DFT results

trigonal Ga$_{2}$AlPAs$_{2}$ [P3m1] was studied in OFR2, where its directional harmonic mean hole mass ⟨1/m$_{h}$*⟩⁻¹ equals 0.174 mₑ.
Within vdW-DF2, tetragonal CsKMg$_{2}$Sb$_{2}$ [P4mm] is found to have a directional harmonic mean hole mass ⟨1/m$_{h}$*⟩⁻¹ of 0.530 mₑ.